Compound, Space group, Case, Theory, Remark, Result
rhombohedral IGZO, R3m, "Ge at the Ga position, ordered host, defect charge +1, defect density 1E20/cm³, carrier scattering of phonons omitted, direction-averaged", PBEsol (partly with r2SCAN force constants) + T-matrix and Boltzmann transport, "the same calculation in r2SCAN missed its lab check on dopants that give free carriers; the defect's scattering is probably a little low; the real, disordered material conducts heat much less well", lattice thermal conductivity at room temperature with defect scattering from force-constant changes only 22.8 W/(m K)
reaction Ni(tmeda)Cl2(g) + 8 SiH2Cl2(g) → NiSi2(s) + tmeda(g) + 6 SiHCl3(g) + 5 H2(g), -, tmeda: tetramethylethylenediamine, rev-vdW-DF2, "this method missed its lab check, putting depositions too far uphill", electronic energy of reaction -2.58 eV; reaction free energy at 200 °C with each gas at 1 bar -4.23 eV; reaction free energy at 300 °C with each gas at 1 bar -4.51 eV; reaction free energy at 400 °C with each gas at 1 bar -4.81 eV
the gas-phase reaction La(dmap)3 + H2O → La(OH)(dmap)2 + Hdmap, -, dmap: 1-dimethylamino-2-propoxo, ωB97M-V//PBE0-D3(BJ), not checked against measurements, ΔH_rxn at 298 K 48.2 kJ/mol; ΔG_rxn at 298 K and 1 bar 31 kJ/mol; ΔG_rxn at 500 K and 1 bar 18 kJ/mol; ΔG_rxn at 700 K and 1 bar 5 kJ/mol
monoclinic P21/c HfO2 co-doped with Al (3.12%) and V (3.12%) on the cation sublattice, -, "zero pressure, one Hf30AlVO64 SQS", r2SCAN+rVV10, -, average Bader charge of Al 2.60 e; average Bader charge of Hf 2.72 e; average Bader charge of V 2.36 e; average Bader charge of O -1.35 e
an extra Mg atom in amorphous Ru37Ta37N26, -, "relaxed from the largest voids, mean over sites", PBEsol on r2SCAN geometries, the same calculation in r2SCAN missed its lab check; a learned potential made the glass; single hops understate the barrier to diffusion, "single-hop diffusion barrier, easiest hop 1.72 eV; E_sol at the TS of the minimum-barrier hop (vs. bulk Mg) 2.17 eV"
α-cristobalite SiO2(101) with 4.9 single silanols per nm², -, "reaction O-Hf(MeCp)2(OMe)* + O3 → O-Hf(MeCp)(OMe)(MeCpO3)* (oxidant's insertion; following O-H* + Hf(MeCp)2Me(OMe) → O-Hf(MeCp)2(OMe)* + CH4; the grafted Hf is bonded to one O of the surface), 1.63 nm² cell", transition-state theory on r2SCAN+rVV10, not checked against measurements; one determinant describes ozone poorly, log10 of the rate coefficient in s⁻¹ for the barrier crossing out of an intermediate at 100 °C 11.4; log10 of the rate coefficient in s⁻¹ for the barrier crossing out of an intermediate at 200 °C 11.6; log10 of the rate coefficient in s⁻¹ for the barrier crossing out of an intermediate at 300 °C 11.8; log10 of the rate coefficient in s⁻¹ for the barrier crossing out of an intermediate at 400 °C 11.9
thermal ALD of TiAl on Al-terminated γ-TiAl(110) using TiCl4 followed by AlH(CH3)2, -, "doses: 10 Pa for 2 s then 100 Pa for 10 s, with 5 s purges", a mean-field microkinetic model on optB88-vdW//rev-vdW-DF2 (worse than guessing on published processes), "this model missed its lab check; some by-products' volatility is assumed; saturation is unsure, as dense layers rebuild the surface; the cycles deposit an excess of the co-reactant's metal, with solid C favoured; the co-reactant alone keeps depositing its own metal", net Al deposition per ALD cycle at 400 °C 97 atoms/nm²; net Ti deposition per ALD cycle at 400 °C 0.00 atoms/nm²
gaseous SFBr⁻, -, "doublet, anion of: bromofluorosulfur", ωB97X-D3(BJ), -, S–F separation 1.731 Å; S–Br separation 2.569 Å; angle Br-S-F 154 degrees
Cl at the Σ9 (114)[1-10] symmetric tilt grain boundary in bcc Mo, -, "interstitial solute, N/A = 1.19 nm⁻²", PBEsol + Landauer transport, the same calculation in r2SCAN missed its lab check on pure metals' clean boundaries; may not be converged, increase in resistance-area product over the clean boundary 0.118 fΩ m²; area-specific resistance 0.959 fΩ m²; mean electron reflection probability 54.9 %; G/A (Landauer) 0.5723 ×10¹⁵ S/m²
Mo(NMe2)4 adsorbed on β-Si3N4(0001) with 6.0 NH2 and 6.0 NH per nm², -, molecularly adsorbed at 0.67 per nm², r2SCAN+rVV10, -, surface distortion energy 0.01 eV; adsorbate deformation energy 0.01 eV; interaction energy of the deformed adsorbate and surface -0.66 eV; dispersion component of the adsorption energy from the nonlocal correlation functional -0.48 eV
the reaction Rh(CH2CHCH2)* → Rh* + CH2CHCH2* on Al/Rh-terminated RhAl(110), -, -, harmonic transition-state theory on rev-vdW-DF2, this method missed its lab check on barriers; DFT didn't follow the whole path, "log10 of the forward rate constant in s⁻¹ at 200 °C 2.6; log10 of the forward rate constant in s⁻¹ at 300 °C 4.4; log10 of the forward rate constant in s⁻¹ at 400 °C 5.7; log10 k_b (s⁻¹ per site, unit coverages) at 300 °C 6.9"
amorphous Ga-Zn-O with Ga:Zn = 1:1, -, "Zn atom (bonded to 4 O; 3.47 Å from the defect) at an O vacancy holding one H (charge -1; as H on metal; the missing O was bonded to 2 Ga and 2 Zn; nearest metals Zn at 1.9 Å, Ga at 2.1 Å, Ga at 2.1 Å, Zn at 2.2 Å and Zn at 3.2 Å)", LAK on r2SCAN geometries, "such values missed their lab check; a learned potential made the glass; metals trap two of the electrons, and in HSE06 such forms are almost never as stable as charge +1", zinc-67 quadrupolar coupling C_Q -12.4 MHz
4H-carborundum, -, "pair made of a C vacancy and P at the Si position, 4H polytype, charge 0, spin 1/2, on the quasi-cubic site of C and the quasi-cubic site of Si, about Cs symmetry, nucleus: Si with 4 C at 1.88 to 1.89 Å, 3.06 Å from the atom with the most spin, mean of 2 alike", HSE06, -, net unpaired spin inside the atomic Voronoi polyhedron 0.018 electrons; local s-channel spin population (PAW-sphere projection) 0.004 electrons; l = 1 component of the spin population in the atom's PAW sphere 0.005 electrons; N_d↑ − N_d↓ in the atom's PAW sphere 0.003 electrons
SiO2 on Si0.75Ge0.25(001) pseudomorphic to Si, -, Si atom (bonded to 3 O at 1.62 to 1.63 Å and 1 Si at 2.33 Å; 0.5 Å into the Si0.75Ge0.25 from the interface) in a stack, r2SCAN ΔSCF on HSE06 geometries, atoms' shifts narrowly missed their lab check; one small model of the interface; the alloy is an ordered stand-in; the frozen core made Si's shifts 12% too large in test molecules, Si 2p BE shift (reference: mean peak position inside the Si0.75Ge0.25) 2.24 eV
gas-phase dissociation iPr-amd⁻ → (CH3)2CHNC(CH3)N + iPr⁻, -, "parent molecule: the neutral radical of the N,N'-diisopropylacetamidinato ligand", ωB97M-V//ωB97X-D3(BJ), not checked against measurements, D(0 K) 5.33 eV
"CH3NH(ads) → CH3(ads) + NH(ads) on NiSi(010) (Ni–Si termination, axis order b < a < c)", -, -, harmonic transition-state theory on RPBE//rev-vdW-DF2, -, "log10 of the forward rate constant in s⁻¹ at 200 °C -6.1; log10 of the forward rate constant in s⁻¹ at 300 °C -2.7; log10 of the forward rate constant in s⁻¹ at 400 °C -0.4; log10 k_b (s⁻¹ per site, unit coverages) at 300 °C -10.8"
"Ir(111), with a quarter layer of O in fcc hollows (2×2)", -, "C atom (in C2H5O; bonded to 3 H and C) of reacted Si(OEt)4 (split into C6H15O3Si (on Ir and O) and C2H5O (on Ir)), coverage 0.98 per nm²", r2SCAN ΔSCF on r2SCAN+rVV10 geometries, "its lab check passed, but had no case like this; other products may be lower", "E_B(C 1s) (E_F = 0, calibrated to one experimental line) 283.56 eV"
adsorbed pyridine on the bare W(110) surface, -, molecularly adsorbed at 0.88 per nm², r2SCAN+rVV10, this method missed its lab check, E_ad (negative values indicate attraction to the surface) -3.34 eV
gas-phase reaction Zr(MeCp)Et3 → Zr(MeCp)HEt2 + C2H4, -, -, transition-state theory on ωB97M(2)//ωB97M-V, not checked against measurements; the saddle lies below the separated products, decadic logarithm of k∞ in s⁻¹ at a temperature of 200 °C 1.2; decadic logarithm of k∞ in s⁻¹ at a temperature of 300 °C 3.2; decadic logarithm of k∞ in s⁻¹ at a temperature of 400 °C 4.6
Al adatom on the (311) surface of fcc Al, -, "larger 132-site slab cell, bulk-terminated surface", r2SCAN, this method missed its lab check; no saddle was resolved above the path's highest minimum; the saddle point is unconfirmed, migration energy E_m for motion along [0-11] 0.31 eV
gas-phase dissociative ionization e⁻ + SiHMe2 → SiMe2 + H⁺ + 2 e⁻, -, -, B2GP-PLYP-D3(BJ)//ωB97X-D3(BJ), not checked against measurements, thermodynamic energy threshold E_thr at 0 K 16.39 eV
zincblende gallium monophosphide, -, "Ti at the Ga position, defect charge +1, concentration 1e20 cm⁻³, carrier-phonon scattering not included", HSE06 (partly with r2SCAN force constants) + T-matrix and Boltzmann transport, "the same calculation in r2SCAN missed its lab check on dopants that give free carriers; from a small supercell, whose images affect the defect strongly", average defect scattering rate of 0.5 THz phonons from mass contrast alone 0.00086 ns⁻¹; average defect scattering rate of 1 THz phonons from mass contrast alone 0.015 ns⁻¹; average defect scattering rate of 1.5 THz phonons from mass contrast alone 0.090 ns⁻¹; average defect scattering rate of 2 THz phonons from mass contrast alone 0.37 ns⁻¹; average defect scattering rate of 3 THz phonons from mass contrast alone 5.0 ns⁻¹
amorphous hydrogenated silicon nitride (SiN:H) with 20 atomic percent hydrogen (simulation cell Si44N62H26), -, "one He atom, at the migration bottleneck of one model cell, inside a ring containing 10 Si and 10 N, centre 1.69 Å from the nearest atom of the guest-free glass, minimum guest–host distance 1.94 Å (He–H)", transition-state theory on r2SCAN+rVV10, not checked against measurements; the glass is a bond-switching model; uncertain by an order of magnitude or more; a real film may be far more permeable, "log10 permeability coefficient (mol m⁻¹ s⁻¹ Pa⁻¹) for that cell at 25 °C, dilute gas -19.1; log10 permeability coefficient (mol m⁻¹ s⁻¹ Pa⁻¹) for that cell at 200 °C, dilute gas -16.9; log10 permeability coefficient (mol m⁻¹ s⁻¹ Pa⁻¹) for that cell at 400 °C, dilute gas -15.7"
alpha-diarsenic triselenide, -, "P at the Se position, 4e site, 2-fold As coordination, ⟨d⟩ = 2.41 Å", HSE06, -, minimum P–Se interatomic distance in charge state +1 2.27 Å; P dopant offset from the lattice site at q = +1 0.36 Å; minimum P–As interatomic distance in charge state -1 2.29 Å; P dopant offset from the lattice site at q = -1 0.40 Å
"Pt(111) surface, no adsorbates or surface termination groups", -, "reaction Ru(dmbd)(CO)3 → Ru(dmbd)(CO)2* + CO* (dissociative adsorption; dmbd = 2,3-dimethylbutadiene), cell cross-section 1.07 nm² parallel to the surface", r2SCAN+rVV10, not checked against measurements; its electronic state is in doubt, "E_ads of the unreacted molecule (negative = bound) -3.08 eV; energy of reaction, from isolated reactants to product -3.73 eV; reaction energy for the lowest-energy site found, from separated reactants to product -4.36 eV"
an O vacancy in amorphous In-Ga-Zn oxide (In:Ga:Zn = 2:1:1), -, "mean over samples, Fermi level at the conduction band minimum, against ½O2", DD-PBE0, a learned potential made the glass; not checked against measurements, "E_f + E_m (lowest formation energy, long-range migration barrier), q = +2 3.87 eV"
non-crystalline In–Ga–Zn oxide with [In]:[Ga]:[Zn] = 5:1:6, -, "O atom (bonded to 1 In and 3 Zn; 2.82 Å from the defect) at interstitial H (charge -1; as a hydroxyl; nearest metals Zn at 2.1 Å, In at 2.4 Å, Zn at 2.5 Å, Zn at 2.6 Å and Zn at 2.9 Å)", r2SCAN, "such values missed their lab check; a learned potential made the glass; the structure isn't a minimum in HSE06; it may ionize in a larger cell; metals trap two of the electrons, and in HSE06 such forms are almost never as stable as charge +1; includes a lasting rearrangement of the glass", C_Q(¹⁷O) 2.65 MHz; η (EFG) 0.43
Σ75 52.2° asymmetric (3 -4 0)/(2 -11 10) GB in fcc Cu with segregated O, -, "most stable arrangement found, 2.09 solute atoms per nm²", r2SCAN + Landauer transport, this method missed its lab check on pure metals' clean boundaries; the solute changed the boundary's structure, increase in resistance-area product over the clean boundary 0.192 fΩ m²; area-specific resistance 0.388 fΩ m²; mean electron reflection probability 31.2 %; G/A (Landauer) 0.8035 ×10¹⁵ S/m²
a shorted capacitor of wurtzite AlN (0001) between W-ended WN(0001) electrodes, -, "8 cation planes thick, NiAs-type WN strained to fit the film, abrupt single-domain model", TASK on r2SCAN+rVV10 geometries, the same calculation in r2SCAN+rVV10 missed its lab check; includes any change in the interface's bonding, change in electron barrier height on polarisation reversal (pointing away from the electrode minus towards it) -0.76 eV
germanium in place of an titanium atom in amorphous Ti42C17N41, -, "mean across local environments, one per site", r2SCAN, not checked against measurements; a learned potential made the glass; some hops end in hardly any well; some hops differ from the host atom's; sites were chosen for an easy hop of the host's atom, excess activation energy of vacancy-mediated hopping over Ti's own (hop barrier difference less vacancy binding) -1.05 eV
gaseous PCl4, -, name: phosphorus tetrachloride, binary-encounter-Bethe (BEB) theory on Hartree-Fock orbitals with an ωB97M-V threshold, not checked against measurements, total ionization cross section at an incident electron energy of 70 eV 14.8 Å²; total ionization cross section at an incident electron energy of 100 eV 14.2 Å²; total ionization cross section at an incident electron energy of 200 eV 11.0 Å²; total ionization cross section at an incident electron energy of 500 eV 6.32 Å²; total ionization cross section at an incident electron energy of 1000 eV 3.79 Å²
isolated Al atom dissolved interstitially in a-C:H (H atomic fraction 36%), -, "charge state q = 0, lowest-energy site per supercell, averaged over supercells", r2SCAN, not checked against measurements; the glass is a bond-switching model; the glass settled further in some cells; an electronic state is unsure, solution energy relative to bulk Al 1.40 eV; incorporation energy relative to an isolated Al atom -2.19 eV